DFT results

At the r²SCAN+U level, hexagonal AgCuFe2O4 (P-6m2, hexagonal) (for T = 600 K) shows an a-axis lattice thermal conductivity of a single 100 nm grain of 5.2 W/m·K, a lattice thermal conductivity along the b axis within a single 100 nm grain of 5.2 W/m·K and a lattice thermal conductivity along the c axis within a single 100 nm grain of 6.9 W/m·K. According to r²SCAN+rVV10, orthorhombic Ba3SrS4 (Cmmm, orthorhombic) (for T = 300 K) has an a-axis lattice thermal conductivity of a single 100 nm grain of 2.8 W/m·K, a lattice thermal conductivity along the b axis within a single 100 nm grain of 2.5 W/m·K and a lattice thermal conductivity along the c axis within a single 100 nm grain of 3.0 W/m·K. At the r²SCAN+rVV10 level, In2AlAsSe3 (Cm) (at 600 K) shows an a-axis lattice thermal conductivity of a single 100 nm grain of 1.1 W/m·K, a lattice thermal conductivity along the b axis within a single 100 nm grain of 2.4 W/m·K and a lattice thermal conductivity along the c axis within a single 100 nm grain of 1.2 W/m·K. At the r²SCAN+rVV10 level, orthorhombic Y2Se2S (Immm, orthorhombic) (for T = 600 K) shows an a-axis lattice thermal conductivity of a single 100 nm grain of 3.8 W/m·K, a lattice thermal conductivity along the b axis within a single 100 nm grain of 3.6 W/m·K and a lattice thermal conductivity along the c axis within a single 100 nm grain of 1.4 W/m·K. At the r²SCAN level, SrGa2SnO6 (R-3) (at 600 K) shows an a-axis lattice thermal conductivity of a single 100 nm grain of 3.1 W/m·K, a lattice thermal conductivity along the b axis within a single 100 nm grain of 3.1 W/m·K and a lattice thermal conductivity along the c axis within a single 100 nm grain of 1.5 W/m·K. According to r²SCAN+U, monoclinic CoFeF4 (P21/c, monoclinic) (for T = 300 K) has an a-axis lattice thermal conductivity of a single 100 nm grain of 6.7 W/m·K, a lattice thermal conductivity along the b axis within a single 100 nm grain of 5.7 W/m·K and a lattice thermal conductivity along the c axis within a single 100 nm grain of 6.8 W/m·K. At the r²SCAN level, monoclinic Mg4ZnO5 (C2/m, monoclinic) (for T = 300 K) shows an a-axis lattice thermal conductivity of a single 100 nm grain of 8.7 W/m·K, a lattice thermal conductivity along the b axis within a single 100 nm grain of 12 W/m·K and a lattice thermal conductivity along the c axis within a single 100 nm grain of 7.6 W/m·K. According to r²SCAN+U, monoclinic Li2CrF6 (P21/c, monoclinic) (for T = 300 K) has an a-axis lattice thermal conductivity of a single 100 nm grain of 2.6 W/m·K, a lattice thermal conductivity along the b axis within a single 100 nm grain of 2.6 W/m·K and a lattice thermal conductivity along the c axis within a single 100 nm grain of 2.2 W/m·K. According to r²SCAN, monoclinic MoTe2O7 (P21/c, monoclinic) (for T = 600 K) has an a-axis lattice thermal conductivity of a single 100 nm grain of 1.1 W/m·K, a lattice thermal conductivity along the b axis within a single 100 nm grain of 0.91 W/m·K and a lattice thermal conductivity along the c axis within a single 100 nm grain of 1.1 W/m·K. At the r²SCAN+rVV10 level, monoclinic Ba2YSe3 (C2/m, monoclinic) (for T = 600 K) (remark: metallic, and in good metals electrons carry most of the heat; the lattice part leaves out scattering by electrons, so may be too high) shows an a-axis lattice thermal conductivity of a single 100 nm grain of 2.2 W/m·K, a lattice thermal conductivity along the b axis within a single 100 nm grain of 2.0 W/m·K and a lattice thermal conductivity along the c axis within a single 100 nm grain of 2.1 W/m·K. At the r²SCAN level, Y3RuO7 (Amm2) (at 300 K) shows an a-axis lattice thermal conductivity of a single 100 nm grain of 2.5 W/m·K, a lattice thermal conductivity along the b axis within a single 100 nm grain of 1.7 W/m·K and a lattice thermal conductivity along the c axis within a single 100 nm grain of 1.6 W/m·K. According to r²SCAN+rVV10, rhombohedral BaCaS2 (R-3m, rhombohedral) (for T = 600 K) has an a-axis lattice thermal conductivity of a single 100 nm grain of 2.0 W/m·K, a lattice thermal conductivity along the b axis within a single 100 nm grain of 2.0 W/m·K and a lattice thermal conductivity along the c axis within a single 100 nm grain of 1.5 W/m·K. At the r²SCAN level, monoclinic AgScW2O8 (C2/c, monoclinic) (for T = 300 K) shows an a-axis lattice thermal conductivity of a single 100 nm grain of 2.6 W/m·K, a lattice thermal conductivity along the b axis within a single 100 nm grain of 1.8 W/m·K and a lattice thermal conductivity along the c axis within a single 100 nm grain of 4.0 W/m·K. At the r²SCAN level, La2MgGeO6 (R-3) (at 600 K) shows an a-axis lattice thermal conductivity of a single 100 nm grain of 1.6 W/m·K, a lattice thermal conductivity along the b axis within a single 100 nm grain of 1.6 W/m·K and a lattice thermal conductivity along the c axis within a single 100 nm grain of 1.9 W/m·K. At the r²SCAN+rVV10 level, Ca2ZnSb2 (Ibam) (at 600 K) shows an a-axis lattice thermal conductivity of a single 100 nm grain of 0.76 W/m·K, a lattice thermal conductivity along the b axis within a single 100 nm grain of 0.66 W/m·K and a lattice thermal conductivity along the c axis within a single 100 nm grain of 0.91 W/m·K. According to r²SCAN, trigonal Sc2TeO6 (P321, trigonal) (for T = 300 K) has an a-axis lattice thermal conductivity of a single 100 nm grain of 4.1 W/m·K, a lattice thermal conductivity along the b axis within a single 100 nm grain of 4.1 W/m·K and a lattice thermal conductivity along the c axis within a single 100 nm grain of 4.9 W/m·K. At the r²SCAN level, rhombohedral In3SnO6 (R-3, rhombohedral) (for T = 600 K) (remark: metallic, and in good metals electrons carry most of the heat; by r2SCAN, their part is 44 W/(m K) at 300 K; the lattice part leaves out scattering by electrons, so may be too high) shows an a-axis lattice thermal conductivity of a single 100 nm grain of 2.0 W/m·K, a lattice thermal conductivity along the b axis within a single 100 nm grain of 2.0 W/m·K and a lattice thermal conductivity along the c axis within a single 100 nm grain of 1.6 W/m·K. According to r²SCAN+U, Fe(SeO4)F (P-1) (at 300 K) has an a-axis lattice thermal conductivity of a single 100 nm grain of 2.8 W/m·K, a lattice thermal conductivity along the b axis within a single 100 nm grain of 2.6 W/m·K and a lattice thermal conductivity along the c axis within a single 100 nm grain of 3.0 W/m·K. According to r²SCAN, monoclinic CdBeSe2 (Cm, monoclinic) (for T = 600 K) has an a-axis lattice thermal conductivity of a single 100 nm grain of 1.4 W/m·K, a lattice thermal conductivity along the b axis within a single 100 nm grain of 2.5 W/m·K and a lattice thermal conductivity along the c axis within a single 100 nm grain of 1.8 W/m·K. According to r²SCAN+rVV10, tetragonal CdBeTe2 (I-42d, tetragonal) (for T = 300 K) has an a-axis lattice thermal conductivity of a single 100 nm grain of 3.2 W/m·K, a lattice thermal conductivity along the b axis within a single 100 nm grain of 3.2 W/m·K and a lattice thermal conductivity along the c axis within a single 100 nm grain of 2.3 W/m·K. According to r²SCAN, Ti2Ni2AlSb (I-42d) (at 600 K) has an a-axis lattice thermal conductivity of a single 100 nm grain of 4.3 W/m·K, a lattice thermal conductivity along the b axis within a single 100 nm grain of 4.3 W/m·K and a lattice thermal conductivity along the c axis within a single 100 nm grain of 3.9 W/m·K. At the r²SCAN level, Na2Ho2B2TeO10 (P21/c) (at 600 K) shows an a-axis lattice thermal conductivity of a single 100 nm grain of 1.3 W/m·K, a lattice thermal conductivity along the b axis within a single 100 nm grain of 1.6 W/m·K and a lattice thermal conductivity along the c axis within a single 100 nm grain of 2.0 W/m·K. At the r²SCAN level, ScTaSi2O8 (I-4m2) (at 600 K) shows an a-axis lattice thermal conductivity of a single 100 nm grain of 5.3 W/m·K, a lattice thermal conductivity along the b axis within a single 100 nm grain of 5.3 W/m·K and a lattice thermal conductivity along the c axis within a single 100 nm grain of 6.3 W/m·K. At the r²SCAN level, orthorhombic SrAl2SiO3N2 (P212121, orthorhombic) (for T = 600 K) shows an a-axis lattice thermal conductivity of a single 100 nm grain of 2.0 W/m·K, a lattice thermal conductivity along the b axis within a single 100 nm grain of 2.1 W/m·K and a lattice thermal conductivity along the c axis within a single 100 nm grain of 1.7 W/m·K.